DFT results

Formula, Symmetry, System, Method, Net spin on all the Al atoms [electrons], Net spin on all the C atoms [electrons], Net spin on all the Ge atoms [electrons], Net spin on all the O atoms [electrons]
α-Al2O3, #167, "C-Ge pair (CAl–GeAl), spin-1/2 center with charge +1 and roughly C3 symmetry", r2SCAN on HSE06 geometries, 0.05, 0.69, 0.00, 0.27